* Bi5 P3 Zr4 in Pm, no. 6: revPBE (remark: doubtful: it includes the strain energy of another functional's geometry) formation energy from the elements -0.44 eV/atom
* phase III nitrate of potash, +1% axial strain in the [11̄00] direction: GLLB-SC calculated band gap 5.51 eV